Computed values

We ran HSE06 hybrid DFT on CaCdC4N4S4 (C2) (remark: doubtful: two programs disagree under PBEsol) and found that its angle between the a and c axes of the conventional cell is 96.11 °.
We ran r2SCAN meta-GGA on CuCoS2 (P21/m) (remark: doubtful) and found that its angle between the a and c axes of the conventional cell is 106.5 °.